- outward P diffusion at stepped Ir(211), absorbed P (up to 2.15 Å deep) to adsorbed, each in its lowest-energy site, 1.4 atoms/nm²: r2SCAN+rVV10 on rescaled rev-vdW-DF2 geometries (remark: not checked against measurements; a host atom moved far off its site; metastable, as a structure with a displaced host atom lies lower; the saddle leads to a state with a displaced host atom) overall barrier (without zero-point energy) 0.20 eV